MgPdF6 (R-3), (0001) surface, ending in half a plane of Mg over 3 F by r2SCAN -> filled surface states above valence top 1.25 eV, tensile surface stress averaged over directions -0.9 N/m
Fe11O12 (P-1), (010) surface, ending in Fe3O4 over Fe4O3, from the bulk band edges by r2SCAN+U -> ionization energy 4.56 eV
HoCd<sub>2</sub>(10-11) slab (P6/mmm), outermost layer Cd, subsurface Ho by r2SCAN -> work function 3.70 eV
Ba2NiTeO6 (R-3m), (01-12) surface, ending in Ba over O by r2SCAN+U -> moment within spheres of topmost atoms (Ni) 1.64 μB
Li(NH3)BH4 (Pnma), S on N's site by DD-RSH-CAM -> transition level above valence band (+1/-1) 5.71 eV, transition level below conduction band (+1/-1) 4.44 eV
Ag<sub>3</sub>PdF<sub>7</sub>(110) slab (Cm), outermost layer F, subsurface Ag, F and F, from the bulk band edges by HSE06 -> electron affinity 5.49 eV
baddeleyite-type hafnia, N<sub>O</sub>-Y<sub>Hf</sub> associate by HSE06 (remark: the host may rearrange around N_O–Y_Hf(+5); N_O–Y_Hf(+5) may not be converged; shallow levels aren't counted) -> highest stable charge 5 e
W<sub>3</sub>Te<sub>2</sub>Se<sub>4</sub> (P-6m2), V<sub>Te</sub> defect, in the growth that favours it most by r2SCAN+rVV10 with HSE06 band edges -> formation energy with Fermi level in mid gap 1.58 eV
3C-silicon carbide, Sb interstitial migration, q = +3 by r2SCAN (remark: r2SCAN's barrier changed by -0.59 eV from the smaller supercell to the larger, so it may not be converged in the cell's size; In r2SCAN a form with the displaced host atom further from the guest, or the host further rearranged, lies up to 0.5 eV below the lowest compact form) -> migration barrier (in all three dimensions) 3.45 eV
La<sub>3</sub>Nb<sub>8</sub>O<sub>24</sub>(001) slab (C2/m), outermost layer 8 O, subsurface 4 Nb by r2SCAN -> work function 4.47 eV
ordered Hg<sub>0.5</sub>Cd<sub>0.5</sub>Te (P3m1), V<sub>Te</sub> defect, site 1b at 1/3 2/3 0.87 by r2SCAN+rVV10 with HSE06 band edges (remark: further charges may be stable) -> transition level above valence band (+2/0) 0.29 eV, transition level below conduction band (+2/0) 0.32 eV
fresnoite-type barium titanium germanate(110) slab (P4bm), outermost layer Ba, subsurface 2 O and, on the other side, outermost layer GeO, subsurface 2 O by r2SCAN -> mean surface energy 0.93 J/m², filled surface states above valence top 0.28 eV, empty surface states below conduction bottom 0.97 eV, mean tensile surface stress averaged over directions 0.3 N/m
Ba<sub>2</sub>SrAs<sub>4</sub> (Fdd2), C<sub>As</sub> defect, site 16b at 0.08 0 0.01 by r2SCAN+rVV10 with HSE06 band edges -> transition level above valence band (+1/0) 0.75 eV, transition level below conduction band (+1/0) 0.43 eV, transition level above valence band (0/-1) 1.02 eV, transition level below conduction band (0/-1) 0.16 eV
SrAl2Ge2 (P-3m1), (0001) surface, ending in half a plane of Sr over Ge by r2SCAN -> work function 1.76 eV
Y<sub>2</sub>ScInS<sub>6</sub> (R3), V<sub>In</sub> defect, in the growth that favours it most by r2SCAN with HSE06 band edges (remark: further charges may be stable) -> formation energy with Fermi level at valence band top (charge +3) 0.33 eV, formation energy with Fermi level at valence band top (charge +2) 1.00 eV, formation energy with Fermi level at valence band top (charge +1) 1.25 eV, formation energy with Fermi level at valence band top (charge -1) 3.51 eV, formation energy with Fermi level at valence band top (charge -3) 6.04 eV
Al2S3 (I41/amd), N on S's site, site 16h at 0 0.01 0.75 by r2SCAN with HSE06 band edges (remark: further charges may be stable) -> zero phonon line (electron capture at charge 0) 1.85 eV, relaxation energy (electron capture at charge 0) 0.93 eV, mean phonon energy (electron capture at charge 0) 41 meV, lower bound on the Huang Rhys factor (electron capture at charge 0) 22.7, classical barrier to nonradiative capture (electron capture at charge 0) 0.23 eV, emission peak if radiative (electron capture at charge 0) 0.92 eV
BaGa2B2O7 (Cmcm), (111) surface, ending in half a plane of O over GaB, O, O, half a plane of O and BO by r2SCAN -> filled surface states above valence top 0.93 eV, empty surface states below conduction bottom 0.14 eV, tensile surface stress averaged over directions -0.3 N/m
MnHP2O7 (P21/c), (001) surface, ending in Mn over HO4, from the bulk band edges by HSE06 -> ionization energy 9.20 eV
ordered Ga<sub>0.75</sub>Al<sub>0.25</sub>P (P-43m), P<sub>Ga</sub> defect by r2SCAN with HSE06 band edges -> zero phonon line (electron capture at charge +2) 1.23 eV, relaxation energy (electron capture at charge +2) 0.23 eV, mean phonon energy (electron capture at charge +2) 38 meV, lower bound on the Huang Rhys factor (electron capture at charge +2) 6.0, classical barrier to nonradiative capture (electron capture at charge +2) 1.11 eV, emission peak if radiative (electron capture at charge +2) 1.00 eV
BaAg<sub>2</sub>SnS<sub>4</sub> (I222), neutral V<sub>Ba</sub> defect, Ba-rich by r2SCAN -> unrelaxed formation energy 5.89 eV, change of net moment 0.0 μB
Sn<sub>2</sub>TeSe<sub>6</sub> (C2/m), Al<sub>Sn</sub> defect by HSE06 -> transition level above valence band (0/-1) 0.01 eV, transition level below conduction band (0/-1) 0.58 eV
VIrGe(100) slab (F-43m), outermost layer half a plane of Ir, subsurface VGe, from the bulk band edges by r2SCAN -> electron affinity 4.19 eV
Ca<sub>3</sub>Mo<sub>2</sub>O<sub>7</sub>(110) slab (Cc), outermost layer O (out of CaO), subsurface Ca (out of CaO) and MoO<sub>2</sub>, from the bulk band edges by HSE06 -> electron affinity 2.22 eV
Cs<sub>2</sub>GeCl<sub>6</sub> (cesium hexachlorogermanate) (Fm-3m), Sb<sub>Ge</sub> defect, in the growth that favours it most by r2SCAN+rVV10 with HSE06 band edges -> formation energy with Fermi level in mid gap 0.13 eV